[r2SCAN] NiAl (P2_13): lattice parameter a = 4.575 Å, theoretical density = 5.941 g/cm^3, mean NN distance = 2.389 Å, average distance between Ni and its 7 nearest neighbours = 2.451 Å [lab value: NiAl (Pm-3m): density 5.86 g/cm³]
[r2SCAN] Ca2Zn3Ga4Sn (C222), indium-on-zinc substitution (8-fold site), 1 out of 9: lattice parameter a = 6.028 Å, length of lattice vector b = 6.080 Å, cell length c = 11.17 Å, mean dopant–neighbour distance over the 8 closest atoms = 2.959 Å, relative change in volume per atom = 2.618 %
[r2SCAN] Cu3Sn (P6_3/mmc), tungsten-on-tin substitution, 16.7% W doping: lattice parameter a = 5.438 Å, cell length c = 4.318 Å, mean dopant–neighbour distance over the 12 closest atoms = 2.645 Å, relative change in volume per atom = -1.592 %
[r2SCAN] LaYRuPd (F-43m): lattice parameter a = 7.053 Å, theoretical density = 8.239 g/cm^3, mean NN distance = 3.054 Å, shortest nearest-neighbor distance = 3.054 Å
[r2SCAN+D3(BJ)] La2AsBr2 (P-3m1): lattice parameter a = 4.313 Å, cell length c = 10.04 Å, theoretical density = 5.262 g/cm^3, mean NN distance = 3.039 Å, average distance between As and its 6 nearest neighbours = 3.006 Å
[r2SCAN] LaGaAl (P6_3/mmc), silicon-on-aluminum substitution, 1 out of 8: lattice parameter a = 4.330 Å, cell length c = 9.020 Å, mean dopant–neighbour distance over the 3 closest atoms = 2.493 Å, relative change in volume per atom = -1.235 %
[r2SCAN] Al4Zr2C5 (R-3m), ruthenium-on-zirconium substitution, 1 out of 8: lattice parameter a = 3.329 Å, cell length c = 40.84 Å, mean dopant–neighbour distance over the 6 closest atoms = 2.356 Å, relative change in volume per atom = -1.209 %
[r2SCAN+rVV10] CuSiO3 (Pmma), lithium-on-copper substitution, 1 out of 8 (remark: not the ground state): lattice parameter a = 8.510 Å, length of lattice vector b = 2.816 Å, cell length c = 4.614 Å, mean dopant–neighbour distance over the 4 closest atoms = 1.909 Å, relative change in volume per atom = -1.289 %
[r2SCAN] Ca5LaN4 (C2/m): lattice parameter a = 15.61 Å, length of lattice vector b = 3.634 Å, cell length c = 7.395 Å, theoretical density = 3.198 g/cm^3, mean NN distance = 2.437 Å, conventional unit-cell parameter β = 101.9 deg
[r2SCAN] ordered Sc0.5Ga0.25Al0.25N (Cm), boron-on-aluminum substitution, 1 out of 4: lattice parameter a = 11.09 Å, length of lattice vector b = 3.413 Å, cell length c = 6.043 Å, mean dopant–neighbour distance over the 4 closest atoms = 1.985 Å, relative change in volume per atom = -0.458 %
[r2SCAN] VRuGa (I4mm): lattice parameter a = 3.014 Å, cell length c = 8.917 Å
[r2SCAN] TaNi2Al5 (I4/mmm): lattice parameter a = 3.939 Å, cell length c = 14.16 Å, theoretical density = 6.550 g/cm^3, mean NN distance = 2.500 Å, shortest nearest-neighbor distance = 2.405 Å
[r2SCAN] TaPt (Cmcm): lattice parameter a = 2.804 Å, length of lattice vector b = 10.38 Å, cell length c = 4.573 Å, theoretical density = 18.77 g/cm^3, mean NN distance = 2.725 Å, shortest nearest-neighbor distance = 2.725 Å
[r2SCAN] InGa7P8 (I-4m2), As substituting for P (next to 4 Ga), 1 in 16: lattice parameter a = 7.816 Å, cell length c = 11.04 Å, mean dopant–neighbour distance over the 4 closest atoms = 2.447 Å, relative change in volume per atom = 0.706 %
[r2SCAN+D3(BJ)] 1T-ZrSe2: lattice parameter a = 3.785 Å, cell length c = 6.169 Å, theoretical density = 5.405 g/cm^3, mean NN distance = 2.689 Å, average distance between Zr and its 6 nearest neighbours = 2.689 Å [lab value: a = 3.79, c = 6.18 Å (CdI2 type), density 5.47 g/cm³]
[r2SCAN] SiP2O7 (P21/c), In substituting for Si, 1 in 4: lattice parameter a = 4.407 Å, length of lattice vector b = 7.291 Å, cell length c = 6.413 Å, mean dopant–neighbour distance over the 6 closest atoms = 2.081 Å, relative change in volume per atom = 6.291 %
[r2SCAN] Ga7N2P2As3 (P1), carbon-on-nitrogen substitution (site 2 of 2), 1 out of 4: lattice parameter a = 3.667 Å, length of lattice vector b = 6.434 Å, cell length c = 11.38 Å, mean dopant–neighbour distance over the 4 closest atoms = 2.047 Å, relative change in volume per atom = 0.300 %
[r2SCAN] Zr5Ga2C3 (C2/m), germanium-on-gallium substitution, 1 out of 6: lattice parameter a = 5.789 Å, length of lattice vector b = 3.342 Å, cell length c = 16.82 Å, mean dopant–neighbour distance over the 12 closest atoms = 3.146 Å, relative change in volume per atom = -0.476 %
[r2SCAN] HfPt2Ag (P4/mmm): lattice parameter a = 3.438 Å, cell length c = 5.743 Å
[r2SCAN] Y3Pd8Cu (Cm): lattice parameter a = 9.246 Å, length of lattice vector b = 5.338 Å, cell length c = 9.274 Å
[r2SCAN] ordered Hg0.5Zn0.5Se0.75Te0.25 (R3m), antimony-on-tellurium substitution, 1 out of 4: lattice parameter a = 4.211 Å, cell length c = 42.50 Å, mean dopant–neighbour distance over the 4 closest atoms = 2.703 Å, relative change in volume per atom = -0.627 %
[r2SCAN] Sr6Au9Ag3Al10Cd2 (P2), near configuration: lattice parameter a = 6.318 Å, length of lattice vector b = 10.79 Å, cell length c = 10.17 Å, shortest Cd–Cd distance = 4.048 Å
[r2SCAN] Ca2Ag2Al3 (C2/m), cadmium-on-silver substitution, 1 out of 12: lattice parameter a = 10.63 Å, length of lattice vector b = 4.488 Å, cell length c = 7.009 Å, mean dopant–neighbour distance over the 10 closest atoms = 3.041 Å, relative change in volume per atom = 0.687 %
[r2SCAN] In4Al3P7 (R3m), carbon-on-phosphorus substitution (site 4 of 7), 1 out of 21: lattice parameter a = 4.007 Å, cell length c = 69.26 Å, mean dopant–neighbour distance over the 4 closest atoms = 2.196 Å, relative change in volume per atom = -2.211 %